* NbHfGe<sub>2</sub>O<sub>8</sub> in P422: AM05 (remark: doubtful: it includes the strain energy of another functional's geometry) formation energy -2.27 eV per atom
* RuBr3 in P63/mcm, S substituting for Br, 1 in 18: PET-MAD-S 1.6 (machine-learned potential) (remark: doubtful: it includes the strain energy of another functional's geometry) substitution energy 0.43 eV
* (001)-oriented anosovite-type tantalum(V) nitride surface, 10.2 Å film: RPBE (remark: doubtful: it includes the strain energy of another functional's geometry) surface energy 1.36 J/m²
* ordered Bi<sub>4</sub>Te<sub>2.5</sub>Se<sub>0.5</sub> in P2/m: DFT-LDA (remark: doubtful: it includes the strain energy of another functional's geometry) formation energy -0.16 eV per atom
* (110)-oriented NiPtFeMo surface in P4mm, 3.8 Å film: DFT (PBE) work function 4.70 eV
* germanium carbide in P-6m2, nanosheet, 1 layer: AM05 ionization potential 4.82 eV
* ordered Rb<sub>0.5</sub>K<sub>0.5</sub>AlF<sub>4</sub> in Cmmm, neutral fluorine-site vacancy (V<sub>F</sub>) (site 3 of 3), 24-atom cell: DFT (PBEsol) mean outward shift of the defect site's first shell of neighbours -0.031 Å, largest shift of a host atom 0.067 Å
* iron in I4/mmm, neutral nitrogen interstitial (N<sub>i</sub>), 32-atom cell, from the pure elements: DFT (PBE) formation energy -0.12 eV
* (100)-oriented ceria surface in I4<sub>1</sub>/amd, 4.2 Å film: revPBE+D3(BJ) (remark: doubtful: it includes the strain energy of another functional's geometry) surface energy 0.83 J/m² [lab value: CeO2 (Fm-3m): mean surface energy 0.86 J/m² (surface enthalpy, hydrated surface, averaged over facets, calorimetry on nanoparticles)]
* (110)-oriented CuAgO<sub>4</sub> surface in Imma, 6.1 Å film: DFT (PBEsol) surface energy 0.45 J/m²
* (110)-oriented ZrTi<sub>2</sub>CN<sub>2</sub> surface in I4mm, 4.4 Å film: DFT (PBEsol) surface energy 1.71 J/m²
* Si<sub>3</sub>H, nanosheet, with Cl for the outermost H: HSE06@PBE ionization potential 5.86 eV
* HfO2 in Pca21, (100) surface, 5.2 Å film: DFT (PBEsol) electron affinity 3.45 eV [lab value: HfO2 (phase not stated): electron affinity 2.5 eV]
* wurtzite InAs in P63mc, (10-10) surface, 15.1 Å film: hybrid DFT (HSE06) ionization potential 5.22 eV [lab value: InAs (F-43m): ionisation energy 5.31 eV (photothreshold)]
* Zr2Sn2S7Se in Cm, neutral S vacancy (site 3 of 5), 24-atom cell, from the pure elements: optB86b-vdW (remark: doubtful: it includes the strain energy of another functional's geometry) formation energy 1.48 eV
* Y<sub>2</sub>PN in P4/mmm: WC shear modulus (Hill average) 82.09 GPa, Young's modulus (Hill average) 198.3 GPa, energy of mixing from YN and YP in the Fm-3m structure 337.7 meV/atom, Poisson's ratio (Hill average) 0.208, longitudinal speed of sound in a polycrystal 6.657 km/s, transverse speed of sound in a polycrystal 4.042 km/s
* ordered PtS<sub>0.75</sub>Se<sub>0.75</sub>Te<sub>0.5</sub> in Pm, neutral selenium-site vacancy (V<sub>Se</sub>) (site 3 of 3), 24-atom cell, from the pure elements: SevenNet-l3i5 (machine-learned potential) (remark: doubtful: it includes the strain energy of another functional's geometry) formation energy 0.78 eV
* monoclinic tungsten trioxide in P2<sub>1</sub>/c, neutral oxygen-site vacancy (V<sub>O</sub>) (site 2 of 6), 32-atom cell: hybrid DFT (HSE06) (remark: doubtful: the cells may differ in a second way, such as a distortion that only some of them made, so their differences needn't come from the stated change) computed widest gap near the Fermi level 2.138 eV [lab value: WO3 (P21/c): band gap 2.7 eV (n-type)]
* Ge<sub>2</sub>Si<sub>5</sub> in P1, neutral germanium-on-silicon antisite defect (Ge<sub>Si</sub>) (site 9 of 10), 28-atom cell: GFN1-xTB (tight binding) computed widest gap near the Fermi level 0.337 eV, computed gap between filled and empty levels 0.337 eV
* Si4Sn3Ge in Pm: DFT (PBE) energy of mixing from SiSn and SiGe in the R-3m structure 27.14 meV/atom
* ordered In<sub>0.5</sub>Ga<sub>0.5</sub>Sb<sub>0.25</sub>P<sub>0.75</sub> in Cmm2: DFT (r2SCAN) highest zone-centre vibration of the computed cell 325.5 cm⁻¹, energy of mixing from In4SbP3 and Ga4SbP3 in the P-43m structure 24.44 meV/atom
* Cd<sub>3</sub>SeTe<sub>2</sub> in Imm2: DFT (PBEsol) volume 31.8 Å³ per atom
* ZrHf<sub>2</sub>Se<sub>6</sub> in P-3m1, bismuth atom occupying a zirconium lattice site (Bi<sub>Zr</sub>), 1 in 4: DFT (PBE) (remark: doubtful: it includes the strain energy of another functional's geometry) substitution energy 4.47 eV
* (110)-oriented chalcopyrite zinc tin phosphide surface in I-42d, 7.9 Å film: vdW-DF-cx computed band gap 0.66 eV [lab value: ZnSnP2 (chalcopyrite, I-42d): band gap 1.45 eV (300 K, direct, undoped)]